rev-vdW-DF2 run on CHOH on the methylcyclopentadienyl-modified Rh(111) slab (initial MeCp surface density 1.9 per nm²), 1.57 nm² cell finished: shortest adsorbate-to-substrate C–Rh bond distance = 2.05 Å, C–H bond length in the adsorbate = 1.11 Å, C–O bond length in the adsorbate = 1.38 Å, O–H bond length in the adsorbate = 0.99 Å